Calculated properties

1. Mg3Ir2CuIn3 (space group P-62m): DFT (r2SCAN) interband contribution to ε2 at 0.5 eV 108, interband contribution to ε2 at 0.75 eV 55, interband contribution to ε2 at 1 eV 50, interband contribution to ε2 at 1.25 eV 37, interband contribution to ε2 at 1.5 eV 26, interband contribution to ε2 at 2 eV 14